Computed values

Formula	Space group	System	Theory	Remark	Result
orthorhombic WBaSe4 (210) surface	Pnma	-	r²SCAN+rVV10	perhaps lowered by a distortion	E_surf 0.25 J m⁻²
YAl3Te6	P21/c	no spin	r²SCAN+rVV10	-	volume per atom 34.9 Å^3/atom
monoclinic TiCa3O5	P21/m	-	DFT (r2SCAN)	-	mass density 3.22 g/cm3; decomposition energy ΔE_d (compound minus competing phases) 19 meV per atom; atomisation energy per atom 6.12 eV atom⁻¹
CsRb2Na2SiP3	Cmce	-	LAK	-	volume per atom 28.2 Å^3/atom
hexagonal VMg3O4	P63/mmc	-	DFT (r2SCAN)	-	mass density 4.14 g/cm3; decomposition energy ΔE_d (compound minus competing phases) 14 meV per atom; atomisation energy per atom 5.43 eV atom⁻¹
tetragonal Ni5FeGe2 (103) surface	I41/amd	-	DFT (r2SCAN)	-	E_surf 1.66 J m⁻²
orthorhombic ZnPd7Mn13	Imm2	-	DFT (r2SCAN)	-	largest atomic magnetic moment 3.97 μB; μ_0M_s 0.15 T; absolute DOS spin polarization at E_F 3 %; ferromagnetic stabilization energy relative to the lowest competing magnetic order -242 meV per magnetic atom
orthorhombic InPd4Mn3	Pmma	-	DFT (r2SCAN)	-	largest atomic magnetic moment 4.13 μB; μ_0M_s 0.00 T; absolute DOS spin polarization at E_F 0.00 %; ferromagnetic stabilization energy relative to the lowest competing magnetic order -91 meV per magnetic atom